First-principles data

## low-cristobalite SiO2(101) (single-silanol coverage: 4.9 nm⁻²), band of the Si-O stretch of OH bonded to Hf and Si (one mode per cell) at the reacting site after the step O-HfCl3* + MeNH2 → O-HfCl2(NHMe)* + HCl (earlier: HfCl4 binds at O-H and loses Cl as HCl), slab model with a cell area of 1.6 nm²
DFT (PBEsol) results
remark: such values missed their lab check in r2SCAN+rVV10; another conformer than in r2SCAN+rVV10; the product may have lower forms
harmonic wavenumber: 814 cm-1

## gallium(III) nitride (GaN), defect pair of a substitutional In impurity at the Ga site and a substitutional Si impurity at the Ga site (In_Ga–Si_Ga), charge +1, C1 symmetry, local vibrational mode: the highest of 7, mainly a stretch of N-Si
PBEsol at r2SCAN's lattice results
harmonic wavenumber: 787 cm-1